DFT results

DFT-PBEsol gives Ni3Au2CuSn6 (P-31m) a single-crystal elastic constant C33 of 176.6 GPa, a single-crystal elastic constant C44 of 62.74 GPa, a νH of 0.331, a longitudinal sound velocity vl (polycrystalline) of 4.126 km s⁻¹, a transverse wave speed cT in a polycrystalline solid of 2.074 km s⁻¹ and an elastic-constant Debye temperature TD of 260.9 K.
DFT (LDA) gives cesium tetrafluoroantimonate (100) (No. 5) (11.3 Å thick film) a surface energy of 0.21 J/m².
DFT-PBEsol gives VCr₂Pt₈ (No. 71) a longitudinal sound velocity vl (polycrystalline) of 4.489 km s⁻¹, a transverse wave speed cT in a polycrystalline solid of 2.368 km s⁻¹ and an elastic-constant Debye temperature TD of 320.2 K.
r2SCAN-L predicts that Fe substituting for B in BN (F-43m) (1 in 27) has an energy of substitution of 7.23 eV.
DFT-r2SCAN gives neutral gallium on the antimony site (Ga_Sb) (site 1 of 2) in Ga₈N₃P₃Sb₂ (No. 6) (32-atom supercell) a calculated occupied-unoccupied gap of 0.000 eV.
r2SCAN+D3(BJ) gives CaYIr₂Ga (No. 44) a volume of 19.8 Å³/atom.
DFT-HSE06 gives Ag₂SnSTe₂ (100) (No. 36) (6.6 Å thick film) a nearest-neighbor distance averaged over all atoms of 2.605 Å, a film thickness (nucleus to nucleus) of 4.701 Å and a minimum nearest-neighbour distance of 2.513 Å.
DFT-r2SCAN gives the (100) surface of Nb2WMo6 (C2/m) (18.2 Å film) a mean density of states in a window of roughly ±0.2 eV centred on EF of 0.672 states/eV per atom.
DFT-r2SCAN gives a neutral H interstitial in Pb8S5Se3 (P-1) (32-atom cell) a displacement d_max of the most displaced host atom of 0.359 Å.
HISS predicts that NbRuNiAl (110) (No. 216) (4.3 Å thick film) has a mean density of states in a window of roughly ±0.2 eV centred on EF of 0.431 states/eV per atom.
DFT-PBEsol gives a (110) thin film of MgZrPd₂ (approximately 9 Å thick) a WF of 3.98 eV.
DFT-PBEsol gives Mg substituting for Ga in Mn2CoGa (F-43m) (1 in 8) (remark: doubtful) an energy of substitution of 1.59 eV.